Formula & Symmetry & System & Functional & Result \\
\hline
Pt$_2$B & - & (10$\bar{1}$1)-oriented film, about 10 Å thick, with Pd for the outermost Pt & GGA-PBEsol & density of electronic states g(E) within roughly 0.2 eV on either side of the Fermi level 0.340 states/eV per atom \\
Sc$_3$Au$_2$Zn$_4$ & C2/m & - & GGA-PBEsol & calculated band gap 0.00 eV \\
Pd$_6$SnBi$_2$ & Cm & Al replacing Sn, 1 in 4 & HSE & density of electronic states g(E) within roughly 0.4 eV on either side of the Fermi level 0.276 states/eV per atom \\
BaNiRuGe2 & I-4m2 & (100) surface, 6.1 Å film & SevenNet-l3i5 (machine-learned potential) & surface energy per unit area 0.86 J/m^2 \\